- HfMoRhTa [P4mm], constrained to the TaNbMoRh lattice: WC (remark: doubtful) Fermi velocity averaged over the Fermi surface 3.188 10⁵ m/s
- L12 LaSn₃ [Pm3̄m]: PBEsol Fermi velocity averaged over the Fermi surface 6.215 10⁵ m/s, ħω_p (directional average) 7.087 eV, ρ0λ averaged over transport directions 9.324 10⁻¹⁶ Ω m²
- TiPtNiZn [I-4m2], -2.25% uniaxial strain along [100], other dimensions held: vdW-DF-cx Fermi velocity averaged over the Fermi surface 1.628 10⁵ m/s, strain energy 4.733 meV per atom, uniaxial stress (tension positive) -5.325 GPa
- ordered Ba₀.₅Sr₀.₂₅Ca₀.₂₅ [F4̄3m]: PBEsol (remark: doubtful) Fermi velocity averaged over the Fermi surface 2.055 10⁵ m/s
- L10 NiFe [P4/mmm], +0.5% biaxial strain in the (110) plane: LAK (remark: doubtful) Fermi velocity averaged over the Fermi surface 4.471 10⁵ m/s
- Ca₂PdRh [Fm3̄m]: OFR2 (remark: doubtful) Fermi velocity averaged over the Fermi surface 7.280 10⁵ m/s
- AlAuCuZr [F4̄3m], constrained to the ZrNiCuAl lattice: LDA (remark: doubtful) Fermi velocity averaged over the Fermi surface 6.505 10⁵ m/s
- GeMo [Pm3̄m], constrained to the MoSi lattice: TM (remark: doubtful) Fermi velocity averaged over the Fermi surface 4.302 10⁵ m/s
- NiAs-type ScTe, uniaxial [11̄00] strain of +1%: v2-sregTM (remark: doubtful) Fermi velocity averaged over the Fermi surface 2.847 10⁵ m/s
- BaCa2Mg [Fm-3m]: HSE06 (remark: doubtful) Fermi velocity averaged over the Fermi surface 4.137 10⁵ m/s
- β-SiZr, +3% (010) biaxial strain, out-of-plane dimension fixed: OFR2 (remark: doubtful) Fermi velocity averaged over the Fermi surface 3.993 10⁵ m/s
- Li3Te [Pm-3m]: LDA (remark: doubtful) Fermi velocity averaged over the Fermi surface 7.652 10⁵ m/s
- CdCu₃ [Pm3̄m]: WC (remark: doubtful) Fermi velocity averaged over the Fermi surface 11.01 10⁵ m/s
- Pt3Al [P-6m2]: LDA (remark: doubtful) Fermi velocity averaged over the Fermi surface 6.523 10⁵ m/s
- AlAuInSc [Pmmm]: LDA (remark: doubtful) Fermi velocity averaged over the Fermi surface 6.592 10⁵ m/s
- Ca₂CdSr [P4mm]: LDA (remark: doubtful) Fermi velocity averaged over the Fermi surface 3.180 10⁵ m/s
- Au₂GaTi [Fm3̄m]: r2SCAN Fermi velocity averaged over the Fermi surface 4.736 10⁵ m/s
- LiCu3 [Pm-3m], +1.2% shear strain between [110] and [001]: PBEsol (remark: doubtful) Fermi velocity averaged over the Fermi surface 7.469 10⁵ m/s
- CaPtZn2 [P4/mmm]: PBEsol (remark: doubtful) Fermi velocity averaged over the Fermi surface 7.553 10⁵ m/s
- AgSn₂ [R3̄m]: LDA+SOC (remark: doubtful) Fermi velocity averaged over the Fermi surface 9.836 10⁵ m/s
- MgZr₃ [I4/mmm], +1.5% biaxial strain parallel to (001): HSE06 (remark: doubtful) Fermi velocity averaged over the Fermi surface 2.697 10⁵ m/s
- 1T-SiTe₂, constrained to the AsTe₂ lattice: rMS-RPBEl (remark: doubtful) Fermi velocity averaged over the Fermi surface 7.847 10⁵ m/s
- NiRhRu₂ [P2/m]: PBEsol Fermi velocity averaged over the Fermi surface 3.541 10⁵ m/s, GH 167.5 GPa, isotropic Young's modulus in the Voigt–Reuss–Hill (VRH) scheme 424.0 GPa, ħω_p (directional average) 7.409 eV, ρ0λ averaged over transport directions 4.596 10⁻¹⁶ Ω m², Poisson's ratio (Voigt–Reuss–Hill average) 0.266
- PdZr [P4/nmm], constrained to the TaPd lattice: HSE06 (remark: doubtful) Fermi velocity averaged over the Fermi surface 3.819 10⁵ m/s
- Ge₂Ir [Fm3̄m]: HSE06 (remark: doubtful) Fermi velocity averaged over the Fermi surface 8.237 10⁵ m/s
- AlNi₂Ta [P4/mmm]: r2SCAN (remark: doubtful) Fermi velocity averaged over the Fermi surface 4.390 10⁵ m/s
- ZrGa2 [P6/mmm], +3% shear strain between [0001] and [11-20]: r²SCAN+SOC (remark: doubtful) Fermi velocity averaged over the Fermi surface 4.683 10⁵ m/s
- inverse Heusler Mn2RuSn [F-43m]: PBEsol Fermi velocity averaged over the Fermi surface 1.359 10⁵ m/s, spin polarization around the Fermi energy -10.07 %, maximum spin magnetic moment on a single atom 2.948 Bohr magnetons
- AgPt₂Zn [P4/mmm]: r²SCAN+D3(BJ)-ATM (remark: doubtful) Fermi velocity averaged over the Fermi surface 10.06 10⁵ m/s
- Ca₃Zn [Pm3̄m], constrained to the Ca₃Mg lattice: PBEsol+D3(BJ) (remark: doubtful) Fermi velocity averaged over the Fermi surface 2.750 10⁵ m/s
- Al₂CuW [P4/mmm], constrained to the WPt₂Cu lattice: PBEsol (remark: doubtful) Fermi velocity averaged over the Fermi surface 5.382 10⁵ m/s
- AuHf₂V [P4/mmm]: PBEsol Fermi velocity averaged over the Fermi surface 3.230 10⁵ m/s, GH 35.50 GPa, isotropic Young's modulus in the Voigt–Reuss–Hill (VRH) scheme 98.67 GPa, elastic stiffness constant C11 175.2 GPa, elastic stiffness constant C12 146.4 GPa, elastic stiffness constant C13 137.2 GPa